Zr₆CoRh₂ (space group Amm2, #38) | r2SCAN | unscreened plasma energy of the conduction electrons: 2.60 eV | lowest bare plasma energy over all polarisations: 1.75 eV | lowest plasmon energy: 14.11 eV | quasi-static Q_LSPR (−ε_1/ε_2) at 633 nm: 0.12 | opaque-surface solar absorptance α_sol: 38 % | luminous transmittance of a 10 nm thick film: 21 %
ZrNbAg2Ge4 (space group P4mm) | r2SCAN | unscreened plasma energy of the conduction electrons: 3.16 eV | lowest bare plasma energy over all polarisations: 2.12 eV | lowest plasmon energy: 16.73 eV | opaque-surface solar absorptance α_sol: 42 % | luminous transmittance of a 10 nm thick film: 17 % | energy width ΔE of the hyperbolic window: 0.00 eV